crystal, symmetry, case, method, remark, result, experiment
Sc4SeS2, R-3m, -, r2SCAN, -, bulk modulus B0 86 GPa, -
InBi3S6, R3m, -, HSE06, -, calculated lowest direct bandgap 1.45 eV, -
CdAg2SiSe2S2, Pc, -, r2SCAN, -, shear modulus 15 GPa; tensile modulus 41 GPa, -
La10C4I15, P-1, -, r2SCAN+rVV10, -, ⟨ε2^inter⟩ (λ = 800–2500 nm) 4.6; mean absorption cross section per unit volume of a small sphere in water at wavelengths from 700 to 1350 nm 5.7 μm² per μm³; mean absorption cross section per unit volume of a small sphere in water at wavelengths from 400 to 700 nm 10.9 μm² per μm³, -
AlMg2CuSe4, I-4, -, HSE06, -, calculated VBM–CBM gap 2.75 eV, -
BaCaZn, P4/nmm, -, r2SCAN+rVV10, -, mean atomic volume 35.4 Å³/atom, -
AuK4Cs5, I4/mmm, -, r2SCAN, -, mean atomic volume 87.2 Å³/atom, -
Pt7Rh2, P-31m, -, r2SCAN+rVV10, -, magnetic moment per atom 0.52 μ_B/atom, -
NbY3O, Pm-3m, -, r2SCAN+rVV10, -, magnetic moment per atom 0.20 μ_B/atom, -
Hf2InN, P63/mmc, "temperature: 300, mass of: N, mass: 56.0", "Boltzmann equation in the hybrid HSE06, with N's mass set to 56", "without scattering by electrons; metallic, and in good metals electrons carry most of the heat; the lattice part leaves out scattering by electrons, so may be too high", "orientationally averaged κph at T = 300 K from the BTE with HSE06 force constants and an artificial mass for one element 15.38 W/m·K; largest principal value of the HSE06 BTE lattice thermal conductivity tensor at 300 K after mass substitution on one element 18.51 W/m·K; smallest eigenvalue of κ_lat (HSE06, phonon BTE, T = 300 K, one element's mass altered) 9.12 W/m·K; lattice thermal conductivity anisotropy ratio κ_max/κ_min at 300 K (BTE, HSE06, one element's mass changed) 2.03; average isotopically pure lattice thermal conductivity at 300 K (BTE, HSE06, atomic mass of one element changed) 15.59 W/m·K; a-axis lattice thermal conductivity at 300 K (BTE, HSE06, atomic mass of one element modified) 18.51 W/m·K", -
FeIrO4, P2/c, -, HSE06, -, calculated VBM–CBM gap 0.00 eV, -
CoFe4Ge, P4/mmm, "double counting: fixed, bands: r2scan, kelvin: 600", r2SCAN+DMFT at 600 K with a fixed double counting, -, relative change in ρ at one-tenth of the assumed scattering rate 7 %; DMFT-calculated S²/ρ in the PM phase at 600 K 0.2 μW/(cm K²); electronic contribution to the thermal conductivity of the paramagnetic phase at 600 K (DMFT) 12.7 W/m·K, -
BaAg2O4, I41/a, -, r2SCAN+U, -, heat of formation -1.16 eV atom⁻¹, -
Ga2Te3, Cc, -, DD-r2SCANH with spin-orbit coupling, -, calculated VBM–CBM gap 1.27 eV, "Ga2Te3 (defect zincblende, F-43m): band gap 1.35 eV"
Ni2Mg3O6, C2/m, -, r2SCAN, -, maximum magnetic moment on an individual atom 0.87 μB; saturation magnetization 0.00 T; energy of the lowest non-ferromagnetic order relative to the ferromagnetic state -4 meV per magnetic atom, -
RuMn3La4Si4, P-4m2, -, r2SCAN+rVV10, the magnetic order is undecided, magnetic moment per atom 0.16 μ_B/atom, -
Al2VTi(102) surface, P4/mmm, -, r2SCAN, -, workfunction 4.41 eV, -
Sc3Si5, P-62m, -, r2SCAN+rVV10, -, heat of formation -0.65 eV atom⁻¹, "Sc3Si5 (AlB2 type, P6/mmm): formation enthalpy -569 kJ/mol (298 K)"
Dy2Te4O11, C2/c, -, HSE06, -, static dielectric constant κ 21.5, -
Fe2Sr2O5, Ima2, -, r2SCAN+U, -, heat of formation -2.42 eV atom⁻¹, formation enthalpy -509.6 kcal/mol (298 K)
GaCrO3, C2/m, -, HSEsol, -, maximum magnetic moment on an individual atom 2.43 μB; saturation magnetization 0.00 T; energy of the lowest non-ferromagnetic order relative to the ferromagnetic state -5 meV per magnetic atom, -
BaBiSb, P21/m, -, vdW-DF-cx, -, heat of formation -0.76 eV atom⁻¹, -
Sc2Pt2O7, Fd-3m, -, r2SCAN, -, bulk modulus B0 225 GPa, -
NiMg4, I4/m, -, r2SCAN+rVV10, -, magnetic moment per atom 0.00 μ_B/atom, -
Ag2NO3Cl, Pnma, -, HSE06, -, calculated VBM–CBM gap 3.14 eV, -
Cu2In2Se3S, C2, (110) surface, r2SCAN, -, surface formation energy 0.44 J/m², -
Sc5SbSe4, R-3m, -, r2SCAN, -, bulk modulus B0 83 GPa, -
MgSb4Te7, P-3m1, -, r2SCAN's bands fitted to HSE06's (with spin-orbit coupling), -, HSE06+SOC band gap of the bands used 0.12 eV, -
YScO2(O2), Cm, -, "r2SCAN with independent particles and HSE06's gap, at 589 nm", -, Δn at 589 nm (for hν < direct Eg) 0.148; refractive index at 589 nm (for photon energies below the direct gap) 1.99, -
Be2C, Fm-3m, -, "a photodiode's simulation (drift-diffusion, with HSE06's gap and AMSET on r2SCAN's bands)", -, bandwidth × quantum efficiency 0.00 GHz; QE (λ = 670 nm) 0.00 %, -
Ti8O13, C2/m, -, r2SCAN, the magnetic order is undecided, magnetic moment per atom 0.06 μ_B/atom, -
Cu2ScO4, C2/c, -, r2SCAN+U, -, "thermal-conductivity-weighted median phonon mean free path Λ50 at 300 K (Boltzmann transport, r2SCAN with Hubbard U) 44.5 nm; 4-phonon to total scattering rate ratio τ_4ph⁻¹/τ_tot⁻¹ for heat-carrying modes (phonon BTE, r2SCAN+U, 300 K) 3.0 %", -